Q: What does rVV10 give for Nb incorporated on the Zr sublattice (NbZr) (site 3 of 3) in Zr3SSe3Te2 [P3m1] (1-in-12 replacement)?
A: The energy of substitution is 2.25 eV.

Task: estimate the DFT (PBEsol) result for Cl substituting for N (next to 3 Hf and 3 Zr) in Hf3Zr4TiN8 [R-3m] (1 in 16).
Answer: energy of substitution 4.79 eV

Q: What does rVV10 give for Zr incorporated on the Ca sublattice (ZrCa) in CaMgNiGe2 [I-4m2] (1-in-5 replacement) (remark: doubtful: it includes the strain energy of another functional's geometry)?
A: The energy of substitution is 0.61 eV.

Q: What does optB88-vdW give for P incorporated on the N sublattice (PN) in Ti3Ga2N [P4132] (1-in-4 replacement) (remark: doubtful: it includes the strain energy of another functional's geometry)?
A: The energy of substitution is 2.48 eV.

Q: What does N12 give for Sb incorporated on the Te sublattice (SbTe) in BeCu2SiTe4 [I-42m] (1-in-16 replacement) (remark: doubtful: it includes the strain energy of another functional's geometry)?
A: The energy of substitution is 0.72 eV.

Task: estimate the MACE-MPA-0 (machine-learned potential) result for Si incorporated on the P sublattice (SiP) (site 1 of 2) in sodium yttrium pyrophosphate [P21] (1-in-8 replacement).
Answer: energy of substitution 0.38 eV

Q: What does HSE06 hybrid DFT give for Ni substituting for Pd in PdBiSe [P213] (1 in 8)?
A: The energy of substitution is 0.58 eV.

Task: estimate the OFR2 result for Se substituting for N in Hf5BN4 [I4/m] (1 in 12) (remark: doubtful: it includes the strain energy of another functional's geometry).
Answer: energy of substitution 4.33 eV

Q: What does DFT (PBEsol) give for Sr substituting for Ca in Ca2Ni3GaSi4 [P-4m2] (1 in 8)?
A: The energy of substitution is 0.42 eV.

Task: estimate the DFT-LDA result for Hg substituting for Ga in SrPtGa [P-6m2] (1 in 8) (remark: doubtful: it includes the strain energy of another functional's geometry).
Answer: energy of substitution 0.41 eV

Task: estimate the DFT-LDA result for Na incorporated on the Ca sublattice (NaCa) in calcium thiosilicate [Fddd] (1-in-8 replacement) (remark: doubtful: it includes the strain energy of another functional's geometry).
Answer: energy of substitution 3.34 eV

Q: What does optB88-vdW give for Ge incorporated on the Ga sublattice (GeGa) (next to 3 N and 1 P) in Ga3Al5N4P4 [Pm] (1-in-6 replacement)?
A: The energy of substitution is 1.13 eV.

Task: estimate the N12 result for Sb incorporated on the Hg sublattice (SbHg) in In4HgSeTe2 [P2/m] (1-in-4 replacement).
Answer: energy of substitution -0.12 eV

Q: What does optPBE-vdW give for Zn incorporated on the Ni sublattice (ZnNi) (5-fold site) in Sr2MnNi3Ge4 [C222] (1-in-9 replacement) (remark: doubtful: it includes the strain energy of another functional's geometry)?
A: The energy of substitution is 0.36 eV.

Task: estimate the rMS-RPBEl result for Cu incorporated on the Al sublattice (CuAl) in tetracalcium trialuminate [I-43m] (1-in-12 replacement) (remark: doubtful: it includes the strain energy of another functional's geometry).
Answer: energy of substitution 7.58 eV

Task: estimate the r2SCAN meta-GGA result for As substituting for S in Ag2HgSnS2Te2 [C2] (1 in 8).
Answer: energy of substitution 1.11 eV

Task: estimate the DFT (PBEsol) result for Pd incorporated on the Co sublattice (PdCo) in TiCoNiZn [F-43m] (1-in-8 replacement).
Answer: energy of substitution -0.33 eV

Q: What does r2SCAN meta-GGA give for Re substituting for Sn in chalcopyrite ZnSnAs2 [I-42d] (1 in 8)?
A: The energy of substitution is 2.41 eV.

Task: estimate the HSE06 hybrid DFT result for Cd incorporated on the Zn sublattice (CdZn) in ScCo2ZnGe2 [P-3m1] (1-in-6 replacement).
Answer: energy of substitution 1.42 eV

Q: What does r2SCAN+SOC give for Pb incorporated on the Ag sublattice (PbAg) (site 2 of 4) in AgAl [Fmm2] (1-in-12 replacement)?
A: The energy of substitution is 1.30 eV.

Q: What does MACE-MPA-0 (machine-learned potential) give for Ge substituting for Al in FeAl2B2 [P4/mbm] (1 in 16)?
A: The energy of substitution is 1.89 eV.

Task: estimate the r2SCAN+rVV10 result for Au incorporated on the Cd sublattice (AuCd) (site 4 of 7) in Cd7Se2Te5 [R3m] (1-in-21 replacement) (remark: doubtful: it includes the strain energy of another functional's geometry).
Answer: energy of substitution 2.26 eV

Task: estimate the r2SCAN meta-GGA result for La incorporated on the Y sublattice (LaY) in yttrium orthoaluminate [Pnma] (1-in-8 replacement).
Answer: energy of substitution 0.60 eV

Task: estimate the PET-OMAD-S (machine-learned potential) result for Cd incorporated on the Ti sublattice (CdTi) (site 1 of 2) in gamma-trititanium pentoxide (1-in-12 replacement).
Answer: energy of substitution 4.03 eV

Task: estimate the DFT (PBEsol) result for Sn incorporated on the Sb sublattice (SnSb) in Ga4GeSb2Te [I-42m] (1-in-10 replacement) (remark: doubtful).
Answer: energy of substitution 0.56 eV

Q: What does GAM give for Te incorporated on the I sublattice (TeI) (site 2 of 2) in ordered NaBr0.2I0.8 [I4/mmm] (1-in-12 replacement) (remark: doubtful: it includes the strain energy of another functional's geometry)?
A: The energy of substitution is 2.47 eV.

Task: estimate the DFT (PBEsol) result for Bi incorporated on the Te sublattice (BiTe) (next to 3 Ga) in a sheet of In2Ga4Te3S3 (1-in-9 replacement) (remark: doubtful).
Answer: energy of substitution 1.27 eV

Q: What does DFT (PBEsol) give for vanadium incorporated on the Ga sublattice in Ti2GaC MAX phase [P63/mmc] (1-in-8 replacement)?
A: The energy of substitution is 2.44 eV.

Task: estimate the r2SCAN+SOC result for Ge incorporated on the As sublattice (GeAs) (site 3 of 5) in In4Ga2PAs5 [Pmm2] (1-in-10 replacement) (remark: doubtful: it includes the strain energy of another functional's geometry).
Answer: energy of substitution 1.37 eV

Q: What does DFT (PBEsol) give for Li substituting for Pd (site 3 of 4) in TiPd9Al2 [P4/mmm] (1 in 36)?
A: The energy of substitution is -0.37 eV.

Q: What does WC give for Ti substituting for La in orthorhombic LaGaO3 [Pnma] (1 in 8) (remark: doubtful: it includes the strain energy of another functional's geometry)?
A: The energy of substitution is 4.06 eV.

Task: estimate the DFT (PBEsol) result for vanadium at a substitutional site in gold (1-in-27 replacement).
Answer: energy of substitution 0.31 eV